CeBaK2F8 [I-4m2] | r2SCAN meta-GGA | electrons per atom (filled shells, Ce 4f) 0.8 | band centre from the valence band top (filled shells, Ce 4f) -0.96 eV | electrons per atom (filled shells, F 2p) 5.6 | band centre from the valence band top (filled shells, F 2p) -0.99 eV
TaBS [R-3m] | r2SCAN+rVV10 | electrons per atom (filled shells, Ta 5d) 3.9 | electrons per atom (filled shells, B 2p) 2.5 | electrons per atom (filled shells, S 3p) 4.3 | band centre from the Fermi level (filled shells, S 3p) -3.78 eV
C14H14Cu2I2N4 [C2/c] | r2SCAN+rVV10 | electrons per atom (filled shells, Cu 3d) 9.7 | band centre from the valence band top (filled shells, Cu 3d) -1.29 eV | electrons per atom (filled shells, C 2p) 2.6 | band centre from the valence band top (filled shells, C 2p) -6.21 eV | electrons per atom (filled shells, N 2p) 3.3 | band centre from the valence band top (filled shells, N 2p) -5.84 eV
PuCaRb2O6 [Fm-3m] | r2SCAN meta-GGA | electrons per atom (filled shells, Rb 4p) 5.9 | band centre from the valence band top (filled shells, Rb 4p) -8.60 eV | electrons per atom (filled shells, Pu 6d) 1.7 | band centre from the valence band top (filled shells, Pu 6d) -2.92 eV | electrons per atom (filled shells, Pu 5f) 4.7 | band centre from the valence band top (filled shells, Pu 5f) -2.19 eV
MgAu5Zn6 [Immm] | r2SCAN meta-GGA | electrons per atom (filled shells, Au 5d) 9.8 | band centre from the Fermi level (filled shells, Au 5d) -5.27 eV | electrons per atom (filled shells, Zn 3d) 10 | band centre from the Fermi level (filled shells, Zn 3d) -7.97 eV
In9Rh4La11 [Cmmm] | r2SCAN meta-GGA | electrons per atom (filled shells, La 5d) 2.1 | band centre from the Fermi level (filled shells, La 5d) -1.92 eV | electrons per atom (filled shells, La 4f) 0.2 | band centre from the Fermi level (filled shells, La 4f) -1.39 eV | electrons per atom (filled shells, Rh 4d) 8.3 | band centre from the Fermi level (filled shells, Rh 4d) -2.28 eV
RhFe2I8 [Cm] | r2SCAN+U+rVV10 | electrons per atom (filled shells, Fe 3d) 6.2 | band centre from the valence band top (filled shells, Fe 3d) -4.90 eV | electrons per atom (filled shells, Rh 4d) 8.1 | band centre from the valence band top (filled shells, Rh 4d) -2.22 eV | electrons per atom (filled shells, I 5p) 5.3 | band centre from the valence band top (filled shells, I 5p) -2.11 eV
C4N4Te [P212121] | r2SCAN+rVV10 | electrons per atom (filled shells, C 2p) 2.4 | band centre from the valence band top (filled shells, C 2p) -5.57 eV | electrons per atom (filled shells, N 2p) 3.6 | band centre from the valence band top (filled shells, N 2p) -3.49 eV | electrons per atom (filled shells, Te 5s) 1.7 | band centre from the valence band top (filled shells, Te 5s) -9.36 eV